KTaP2 (I-42d) / vdW-DF2 / formation energy per atom -0.54 eV per atom